First-principles data

harmonic transition-state theory on RPBE//rev-vdW-DF2 run on SiH4* decomposition to SiH3* and H* on the (111) face of iridium carrying 1.9 acetylacetonate groups per square nanometer, 1.61 nm² cell, acac: acetylacetonate (remark: the path may rise further; any barrier to entering the layer is left out; only an estimate, as no saddle converged) finished: log10 of the reaction probability per collision from the gas (300 °C, if the layer doesn't block it) = -6.3
r2SCAN+rVV10 run on Si(110) surface with each topmost Si atom bonded to one F atom, etch step F2(g) → F (on a further Si) + F (on the site's neighbour Si), with the surface's Si-Si parted (the first reaction of F2 near the Si-Si chain bond of (*Si)(*SiF)2SiF), cell area 1.25 nm² (remark: this method missed its lab check on barriers; a lower path may exist; another bond may react more easily) finished: activation barrier (from the adsorbed state) = 0.15 eV, transition-state energy (relative to the separated reactants) = -0.01 eV, reverse barrier = 7.05 eV, overall barrier (largest rise from any state to a later one) = 0.15 eV
PBEsol on HSE06 geometries run on wurtzite aluminum nitride (P63mc), N–Si complex (N_i–Si_Al), charge +1, spin 1/2, about Cs symmetry, nucleus: Al with 4 N at 1.86 to 1.88 Å, 2.9 Å from the atom with the most spin finished: quadrupole coupling eQVzz/h of ²⁷Al = 6.49 MHz, net spin on the atom (in its Voronoi cell) = 0.001 electrons
transition-state theory on HSE06-D3(BJ) on r2SCAN+rVV10 geometries run on one Se atom on free-standing monolayer 1H-WS2 with a double S vacancy spanning both faces at minimum separation (remark: not checked against measurements; bonds of the sheet break open; assumes that the spin changes freely; rough, by a factor of ten or more; no tunnelling) finished: log10 of the rate of crossing the barrier through the sheet in s⁻¹ (from where it lands, 25 °C) = -57.6, log10 of the rate of crossing the barrier through the sheet in s⁻¹ (from where it lands, 400 °C) = -18.6
HSE06 hybrid DFT run on monoclinic ZrO2 (P21/c), N on O's site next to Ta on Zr's site, charge +1, spin 1/2, on the O site with 3 Zr at a mean 2.09 Å, about C1 symmetry, nucleus: Ta with 6 O at 1.93 to 2.20 Å and 1 N at 2.03 Å, part of the defect, 2.03 Å from the atom with the most spin (remark: transition-metal guests' couplings missed their lab check; this charge is never the stable one; the isotropic part lacks core polarization; in a test radical the isotropic part was over 25% off the all-electron value) finished: axial ¹⁸¹Ta hyperfine coupling b (A∥ = a + 2b) = -3.38 MHz
LAK with a full core hole on r2SCAN geometries run on amorphous In-Ga oxide (In:Ga = 3:1), O atom (of a hydroxyl; neighbours Ga at 2.11 Å (which has 6 O), In at 2.27 Å (6 O), In at 2.57 Å (6 O); H at 0.974 Å; 0.97 Å from the defect) at interstitial H (charge +1; as a hydroxyl; nearest metals Ga at 2.4 Å, In at 2.6 Å, In at 2.7 Å, In at 2.8 Å and In at 3.1 Å), 1 eV broadening, energy scale calibrated to ZnO's measured peak (remark: not checked against measurements; a learned potential made the glass) finished: peak cross-section of the O K-edge absorption (1st of 3 peaks) = 1.31 Mb, peak cross-section of the O K-edge absorption (2nd of 3 peaks) = 0.77 Mb, peak cross-section of the O K-edge absorption (3rd of 3 peaks) = 0.46 Mb
HSE06 hybrid DFT run on zinc blende ZnSe, interstitial Pt (remark: a lower state may be missing; a charge may not be stable; this method missed its lab check on levels) finished: emission width at 300 K (electron capture at charge +1) = 0.30 eV
DD-PBE0 on HSE06 geometries run on 4H-silicon carbide, Ti–Sc complex (Ti_Si–Sc_Si), 4H polytype, charge 0, spin 1/2, on the quasi-cubic site of Si and the quasi-cubic site of Si, about C1 symmetry, nucleus: Sc with 4 C at 2.08 to 2.17 Å, part of the defect, 2.17 Å from the atom with the most spin finished: net spin on the atom (in its Voronoi cell) = 0.098 electrons
r2SCAN (VASP) run on gold (Fm-3m), magnesium on a gold site at a coherent twin boundary (CTB) on (111) (remark: this method missed its lab check) finished: change in the fault energy per 1% of sites (estimated for a dilute random solution) = -0.5 mJ/m²
G0W0@ωB97X-D3(BJ)//ωB97X-D3(BJ) run on gaseous Ga(acac)2, name: bis(acetylacetonato)gallium (remark: not checked against measurements) finished: binding energy of occupied level 31 (counted from the highest, with levels of like energy grouped) = 17.2 eV, binding energy of occupied level 32 (counted from the highest, with levels of like energy grouped) = 17.5 eV, binding energy of occupied level 33 (counted from the highest, with levels of like energy grouped) = 18.3 eV, binding energy of occupied level 34 (counted from the highest, with levels of like energy grouped) = 18.7 eV, binding energy of occupied level 35 (counted from the highest, with levels of like energy grouped) = 19.4 eV, binding energy of occupied level 36 (counted from the highest, with levels of like energy grouped) = 20.2 eV
r2SCAN meta-GGA run on amorphous In-Ga-Zn oxide (In:Ga:Zn = 10:1:1), O atom (bonded to 2 In and 1 Zn; to 3 In and 1 Zn without the defect; 3.85 Å from the defect) at an O vacancy (charge 0; the missing O was bonded to 3 In; nearest metals In at 2.1 Å, In at 2.2 Å, In at 2.8 Å, In at 3.6 Å and In at 3.6 Å) (remark: such values missed their lab check; a learned potential made the glass; it may ionize in a larger cell; includes a lasting rearrangement of the glass) finished: quadrupole coupling C_Q of ¹⁷O = 4.14 MHz, field-gradient asymmetry η = 0.41
LC-ωPBE-D3(BJ)/SMD//B3LYP-D4 run on GeF3-NHGe(OH)3 + H2O2 reaction (aq, Ge–N cleavage, O–O retained, cluster model of oxidized Ge nitride surface), with 3 extra explicit water molecules and 1 M etchant, via an associative route (remark: this method missed its lab check) finished: Gibbs energy of the fourth transition state relative to the separated reactants (Ge-O forms and H transfer, 25 °C) = -3.9 kJ/mol, Gibbs energy of the fourth intermediate relative to the separated reactants (adduct, 25 °C) = -36.1 kJ/mol, Gibbs energy of the fifth intermediate relative to the separated reactants (adduct, 25 °C) = -38.3 kJ/mol, Gibbs energy of the product complex relative to the separated reactants (25 °C) = -31.8 kJ/mol
HSE06-D3(BJ)//r2SCAN+rVV10 run on SnF4(001) surface, reaction Sn* + F* + Htfac(g) → Sn(tfac)* + HF(g) (tfac = trifluoroacetylacetonate) at a top Sn atom (originally bonded to 6 F), 1.65 nm² supercell (remark: not checked against measurements) finished: reaction energy of the ligand's uptake = -0.18 eV
rev-vdW-DF2 run on the reaction SiI2OC(CH3)(CHC(CH3)(O))* → acac* + SiI2* on Sc/Si-terminated ScSi(010) (axes c < a < b), acac: acetylacetonate (remark: this method missed its lab check; only an estimate, as no saddle converged; a reactant or product has no intact minimum; further bonds break past the saddle) finished: activation barrier from the adsorbed reactant = 0.30 eV
harmonic transition-state theory on RPBE//rev-vdW-DF2 run on SiH3SiH2* → SiH3* + SiH2* over CsCl-type RuSi(110) terminated by Ru and Si, Si precoverage 8.2 nm⁻², supercell area of 0.97 nm² (remark: the surface itself rearranges; an adsorbed state may be short-lived) finished: log10 of the forward rate constant in s⁻¹ (200 °C) = 5.0, log10 of the forward rate constant in s⁻¹ (300 °C) = 6.1, log10 of the forward rate constant in s⁻¹ (400 °C) = 6.8
r2SCAN meta-GGA run on amorphous In-Ga-Zn-O (In:Ga:Zn = 3:1:1), O atom (bonded to 2 In and 1 Zn; 3.89 Å from the defect) at an O vacancy holding two H (charge +2; as one H on metal and a hydroxyl; the missing O was bonded to 3 In and 1 Zn; nearest metals In at 2.1 Å, In at 2.2 Å, Zn at 2.7 Å, In at 2.7 Å and Zn at 2.9 Å) (remark: not checked against measurements; a learned potential made the glass; without the cell's charged background, about 0.2 eV higher per unit of positive charge; with the core hole its sign may differ) finished: initial-state O 1s binding-energy shift (relative to its element's mean in the defect-free film) = 0.60 eV, initial-state O 1s binding-energy shift (relative to the same atom without the defect) = 0.27 eV
DD-PBE0 on HSE06 geometries run on rutile titania (P42/mnm), F–Al complex (F_O–Al_Ti), charge -1, spin 1/2, about C1 symmetry, nucleus: O with 3 Ti at 1.88 to 2.03 Å, 2.03 Å from the atom with the most spin, mean of 2 alike finished: isotropic ¹⁷O hyperfine coupling a = 5.25 MHz, axial ¹⁷O hyperfine coupling b (A∥ = a + 2b) = -2.39 MHz, quadrupole coupling eQVzz/h of ¹⁷O = 1.22 MHz, net spin on the atom (in its Voronoi cell) = 0.013 electrons
r2SCAN+rVV10 run on Al(111) surface alloy with 25 at.% Pt in the outermost layer (remark: the added element's arrangement is assumed) finished: work function = 4.2 eV
r2SCAN+rVV10 run on Y-doped monoclinic Hf0.25Zr0.75O2 (P21/c) with Y on 6.25% of cation sites and charge-compensating vacancies on 1.56% of O sites, zero stress, one Zr23Hf7Y2O63 special quasirandom structure (SQS) finished: mean Born effective charge of Y = 3.93 e, mean Born effective charge of Zr = 5.25 e, mean Born effective charge of Hf = 5.13 e, mean Born effective charge of O = -2.61 e
HSE06 ΔSCF run on HfO2/SiO2 on Si(110), O atom (bonded to 3 Hf at 2.01 to 2.04 Å; 2.2 Å from the defect's centre; 1.3 Å into the amorphous HfO2 from the SiO2/HfO2 interface nearest the channel's upper face) at an O vacancy (charge 0; 0.6 Å into the amorphous SiO2 from the SiO2/HfO2 interface nearest the channel's upper face) in a stack (remark: atoms' shifts narrowly missed their lab check; one small model of the interface; includes this model's interface dipole) finished: core-level O 1s binding-energy shift (relative to the mean line inside the amorphous SiO2 on the channel's upper face without the defect) = -1.34 eV
harmonic transition-state theory on RPBE//rev-vdW-DF2 run on dissociation of adsorbed Hf(NH2)I3 into adsorbed Hf(NH)I3 and H on the Hf/N-terminated HfN(100) surface finished: log10 of the forward rate constant in s⁻¹ (200 °C) = -0.2, log10 of the forward rate constant in s⁻¹ (300 °C) = 2.1, log10 of the forward rate constant in s⁻¹ (400 °C) = 3.8, log10 of the backward rate constant in s⁻¹ (300 °C, per site at unit coverages) = -3.3
ωB97M-V/SMD//B3LYP-D4 run on second transition state in the aqueous cleavage of the Si-Si bond of Si(SiH3)3-SiH3 (a cluster model of silicon) by water (helped by H3PO4), 3 further explicit waters, etchant at 1 mol/L, associative path; at this point: Si-Si breaks finished: Si-Si Wiberg bond order (bond to the leaving group) = 0.52, intrinsic atomic orbital charge on the central Si = 0.39 e, intrinsic atomic orbital charge on the leaving Si = 0.01 e
HSE06 on r2SCAN geometries run on Sn-doped BP (F-43m, 6.25% of B sites substituted, 2.7×10²¹ cm⁻³), periodic charge-neutral doping, pristine r2SCAN lattice constants, SOC not included (remark: this method missed its lab check) finished: optical effective mass (undoped host with as many electrons in rigid bands) = 0.433 m_e, unscreened plasma energy (undoped host with as many electrons in rigid bands) = 2.92 eV
optB86b-vdW on r2SCAN geometries run on Nb4N3 (I4/mmm), Re dopant on a Nb site, most stable of the symmetry-inequivalent sites (remark: not checked against measurements) finished: solution energy (against bulk Re and bulk Nb) = 2.08 eV